Calculated properties

- non-crystalline HfO2 with 6.7 surface OH groups per square nanometer, reaction O-H* + Hf(NMe2)4 → O-Hf(NMe2)3* + HNMe2 (Hf(NMe2)4 = tetrakis(dimethylamido)hafnium) at a full inhibitor layer of pinacolborane (bound by HBpin + H* → BC6H12O2* + H2; 3.3 per nm²), 1.19 nm² supercell, gas pressure 10 Pa: transition-state theory on ωB97M-V//r²SCAN+rVV10 (remark: not checked against measurements; from a constrained structure, not a true saddle; one patch of a glass that a learned potential made; the final products' energy is unknown; with estimated vibrations) log10(r_net / s⁻¹) per site at 150 °C, competing reactions neglected -69.5, log10(r_net / s⁻¹) per site at 250 °C, competing reactions neglected -57.2, log10(r_net / s⁻¹) per site at 350 °C, competing reactions neglected -48.9